{"compound": "Ru2Sb2TeS", "space_group": "P2_1", "system": "(100)-oriented surface, 11.9-Å-thick slab", "method": "PET-MAD-S 1.6 (machine-learned potential)", "E_surf [J/m2]": 1.1}
{"compound": "BP", "system": "neutral V_B defect in a sheet, supercell size: 32 atoms", "method": "LDA", "total magnetic moment per cell [μ_B]": 1.002, "maximum local spin moment [μ_B]": 0.234}
{"compound": "Hf5ZrN6", "space_group": "C2/m", "system": "(100) surface, 4.8 Å film", "method": "GGA-PBE", "DOS near EF (about ±0.2 eV) [states/eV per atom]": 0.654}
{"compound": "Ge2NI", "space_group": "Pmn2_1", "method": "rev-vdW-DF2", "remark": "without LO-TO splitting", "highest optical phonon frequency at Γ [cm^-1]": 607}